DFT results

At the r²SCAN level, CdHgS2 (space group #26) shows an atomic volume of 25.7 Å^3/atom.